## pristine TiN (100) facet, surface Ti atom (bonded to 5 N, and to N of the adsorbate; level with the adsorbate-free surface's top heavy atom; one of 2 alike) beside intact adsorbed Zr(NMe2)4, θ = 0.86 nm⁻²
PBEsol ΔSCF on r²SCAN+rVV10 geometries results
remark: its lab check passed, but had no case like this
Ti 2p3/2 relative binding energy (substrate line set to zero): 0.14 eV

## bare anatase TiO2(101), surface Ti atom (bonded to 5 O, and to N of the adsorbate; 0.5 Å below the adsorbate-free surface's top heavy atom) beside the adsorbed product of the step Hf(NMe2)4 → Hf(NMe2)3* + NMe2*, coverage 0.86 per nm²
r²SCAN ΔSCF on r²SCAN+rVV10 geometries results
remark: its lab check passed, but had no case like this; the product may have lower forms; less sure, as electrons probably drifted into a level that the hole pulls down; less sure for a transition metal in a compound
Ti 2p3/2 relative binding energy (substrate line set to zero): -0.70 eV
final-state (screening) contribution to the Ti 2p3/2 binding energy shift from the substrate line: -0.08 eV

## bare TiSi2 (001) substrate (C54 phase), surface Ti atom (bonded to 8 Si; 0.1 Å below the surface's top heavy atom; one of 8 alike)
r²SCAN ΔSCF on r²SCAN+rVV10 geometries results
remark: its lab check passed, but had no case like this; the thin slab distorts; the surface is metastable, as it has a lower form
Ti 2p3/2 relative binding energy (substrate line set to zero): 0.38 eV
ΔBE_initial(Ti 2p3/2) vs. substrate peak: 0.75 eV
final-state (screening) contribution to the Ti 2p3/2 binding energy shift from the substrate line: -0.37 eV

## OH-terminated amorphous HfO2 (6.7 OH nm⁻²), Ti atom (bonded to 4 Cl, and to O of the surface) of intact adsorbed TiCl4, θ = 0.84 nm⁻²
PBEsol ΔSCF on r²SCAN+rVV10 geometries results
remark: not checked against measurements; one small patch, and a learned potential made the glass; a bond of the surface opens; less sure for a transition metal in a compound
Ti 2p3/2 core-level shift with respect to Ti bound to 4 Cl atoms in gaseous TiCl4: -2.91 eV

## bare NiAl(110), Ti atom (bonded to 4 I, and to Ni of the surface) of intact adsorbed TiI4, coverage 1.08 per nm²
RPBE ΔSCF on r²SCAN+rVV10 geometries results
remark: not checked against measurements; at best metastable, as a reacted form is lower; less sure for a transition metal in a compound
core-level Ti 2p3/2 binding-energy shift (relative to Ti bonded to 4 I in gaseous titanium tetraiodide, after adding the adsorbate-free surface's work function): -3.55 eV

## pristine Ir(111), Ti atom (in Cl2Ti; bonded to 2 Cl, and to 4 Ir of the surface) of the adsorbed product of the step TiCl3* → TiCl2* + Cl* (earlier: TiCl4 dissociates at its bond to Cl), θ = 0.98 nm⁻²
PBEsol ΔSCF on r²SCAN+rVV10 geometries results
remark: not checked against measurements; the product may have lower forms; less sure for a transition metal in a compound
Ti 2p3/2 chemical shift from titanium bonded to 4 Cl in the free TiCl4 molecule, vacuum-referenced by adding the adsorbate-free surface's work function: -4.25 eV